Calculated properties

r²SCAN predicts that InAl4Sb5 [Imm2, no. 44] has a unit-cell parameter a of 4.420 Å, a b-axis length of 22.10 Å, a c-axis lattice parameter of 6.246 Å, a density of 4.527 g/cm³, a mean NN distance of 2.685 Å and a shortest In nearest-neighbour distance of 2.801 Å. GGA-PBEsol predicts that VNb2W3 [P4/mmm] (remark: without LO-TO splitting) has a maximum zone-center phonon frequency (no LO-TO splitting) of 305 1/cm. PET-OMAD-S (machine-learned potential) predicts that Sc3HgGa2 [P4/mmm, no. 123] has a minimum optical phonon frequency ω_min at the Γ point (imaginary modes negative) of 70.63 1/cm. r²SCAN predicts that CrB-type ScSi [Cmcm] (at 2.5 GPa) has a minimum optical phonon frequency ω_min at the Γ point (imaginary modes negative) of 197.1 1/cm. r²SCAN gives TlNaAg2Se2 [P-3m1] (remark: doubtful: the gap is so narrow that the bands may be inverted) a harmonic average of the effective mass of holes over crystal directions of 0.613 m_0. TM gives ZnGa2SnN4 [I-4, no. 82] a cell volume per atom of 12.4 Å³ per atom. PBEsol0 predicts that Mg4ZnCdAs4 [Cm, no. 8] has a theoretical VBM–CBM gap of 1.41 eV. GGA-PBEsol predicts that Ir4PtAl5 [P4/mmm, no. 123] has a bulk modulus K of 234 GPa. r²SCAN gives LiGe2H3O5 [P1, no. 1] a minimum optical phonon frequency ω_min at the Γ point (imaginary modes negative) of 56.86 1/cm, an average ε∞ of 2.808 and a static refractive index n(0) averaged over directions of 1.676. LDA predicts that CaSn2S3 [I4/mmm, no. 139] has a cell volume per atom of 22.7 Å³ per atom. PET-OMAD-S (machine-learned potential) gives Mg2PbS3 [P-3m1, no. 164] (ε_biax = +2% in the (0001) plane) a strain energy of 6.070 meV atom⁻¹ and an avg. in-plane stress (+ = tension) of 2.326 GPa. HISS gives BiGaO3 [Cm, no. 8] (at a pressure of 9 GPa) a theoretical lowest direct bandgap of 4.383 eV.